Calculated properties

Compound & Symmetry & Theory & Formation energy per atom [eV/atom] \\
\hline
Li2Ag7Al3 & I4/mmm & DFT (r2SCAN) & -0.2 \\
LiMnCrO4 & Imma & r2SCAN+U & -2.2 \\
Tm$_3$Mg$_4$Ag$_2$ & P$\bar{6}$2m & DFT (PBE) & -0.2 \\
KTiCl$_3$ & C2/m & r2SCAN+U & -2.0 \\